First-principles data

β-Si3N4(0001) with 6.0 OH and 6.0 NH per nm², etch step (*N)SiF3 + HF(g) + HF(g) → *NH + HF(g) + SiF4(g) (HF breaking the last Si-N back bond, with a second HF as the proton's relay; once the site has reacted with 2 HF), 1.50 nm² cell by HSE06-D3(BJ)//r2SCAN+rVV10 (remark: one edge is a state of the slab's back; the product has a lower form; the surface is metastable, as it has a lower form) => calculated thin-slab band gap including surface states after the reaction step and removal of any gaseous product 5.00 eV, top of the slab's occupied states relative to vacuum at the end of the step, with any evolved gas removed -6.82 eV, bottom of the slab's unoccupied states relative to vacuum at the end of the step, with any evolved gas removed -1.82 eV
(111)-oriented silicon in which every top surface atom carries one H atom, etch step (*Si)3SiCl + H2O(g) → (*Si)2SiCl(OH) + *SiH (H2O breaking the Si-Si back bond), cell area 1.15 nm² by HSE06-D3(BJ)//r2SCAN+rVV10 (remark: its k-points omit Γ, so the gap may be too wide) => calculated initial thin-slab band gap including surface states 1.85 eV, slab valence band maximum (VBM) including surface states, relative to vacuum, before reaction -5.50 eV, vacuum-aligned LUMO level of the starting slab -3.65 eV, calculated thin-slab bandgap (transition state, surface states included) 1.77 eV, calculated thin-slab band gap including surface states with the products adsorbed 1.91 eV